Calculated properties

With PET-OMat-S (machine-learned potential), we obtain for W substituting for Mg (3-fold site) in Mg3BN3 (P63/mmc) (1 in 24) a substitution energy E_sub of 3.56 eV. Calculations on In incorporated on the Ga sublattice (site 1 of 4) in Al4Ga4NP7 (P1, No. 1) (1 of 8 replaced) with DFT (r2SCAN) yield a substitution energy E_sub of 0.60 eV. Calculations on Pd incorporated on the Cu sublattice in Cu2V3 (I4/mmm, No. 139) (1 of 10 replaced) with BEEF-vdW yield a substitution energy E_sub of -0.64 eV. Calculations on Bi incorporated on the Sn sublattice in Sn2In2AgAu7 (C2/m, No. 12) (1 of 4 replaced) with hybrid DFT (HSE06) (remark: doubtful) yield a substitution energy E_sub of 0.10 eV. With hybrid DFT (HSE06), we obtain for Ga substituting for Sn (next to 4 Si) in Sn3Ge3Si2 (Pmm2) (1 in 12) a substitution energy E_sub of -0.13 eV. Calculations on Pb incorporated on the Cu sublattice (site 1 of 2) in enargite-type Cu3SbS4 (1 of 12 replaced) with DFT (r2SCAN) yield a substitution energy E_sub of 0.44 eV. Calculations on In incorporated on the Sn sublattice (site 1 of 2) in PtSn2TiSe8 (P3m1, No. 156) (1 of 6 replaced) with TM (remark: doubtful: it includes the strain energy of another functional's geometry) yield a substitution energy E_sub of 0.42 eV. Calculations on S incorporated on the Te sublattice in Zn3HgSe3Te (P3m1, No. 156) (1 of 4 replaced) with r2SCAN+rVV10 yield a substitution energy E_sub of -0.88 eV. Calculations on Ir incorporated on the Si sublattice in Mg2SiO4 (magnesium orthosilicate) (Fd-3m, No. 227) (1 of 4 replaced) with DFT-LDA (remark: doubtful: it includes the strain energy of another functional's geometry) yield a substitution energy E_sub of 10.28 eV. With DFT (PBEsol), we obtain for B incorporated on the Si sublattice in monoclinic lanthanum oxyorthosilicate (1 of 4 replaced) a substitution energy E_sub of 3.69 eV. Calculations on Cu substituting for Al in B2 RuAl (Pm-3m) (1 in 16) with DFT (PBEsol) yield a substitution energy E_sub of 2.22 eV. Calculations on Zr incorporated on the Ti sublattice in Al7Ti (P2/m, No. 10) (1 of 4 replaced) with hybrid DFT (HSE06) yield a substitution energy E_sub of -0.11 eV. With hybrid DFT (HSE06), we obtain for H substituting for O (site 5 of 5) in monoclinic Y2O3 (C2/m) (1 in 18) a substitution energy E_sub of 6.10 eV. With DFT (r2SCAN), we obtain for Sb substituting for Pt in Pt2B (P63/mmc) (1 in 16) a substitution energy E_sub of 0.80 eV. Calculations on Sn incorporated on the Si sublattice (site 7 of 11) in Si11C3 (Cm, No. 8) (1 of 33 replaced) with DFT (r2SCAN) yield a substitution energy E_sub of 1.62 eV. Calculations on Pb substituting for Ga (site 4 of 4) in Ga4SeS3 (C2/m) (1 in 24) with MACE-MPA-0+D3(BJ) (machine-learned potential) yield a substitution energy E_sub of 1.51 eV.